Va_Si⁰ in AlSiCN (P3m1) (under silicon-rich conditions) was studied in DFT (r2SCAN), where its formation energy before geometry optimization equals 9.34 eV and its change in net magnetic moment equals 0.0 μ_B.